Simulation summary

Calculations on SnSiGe (Cm) with PET-OMAD-S (machine-learned potential) yield an energy of mixing from SnSi2 and SnGe2 in the C2/m structure of 6.581 meV/atom.